Simulation summary

| Crystal | Symmetry | Method | Result |
|---|---|---|---|
| Mg₃BaTe₄ | Pm3̄m | PBEsol | E_form -0.84 eV/atom |
| KSnBrI2 | P21/m | HSE06 | calculated band-gap energy 2.89 eV |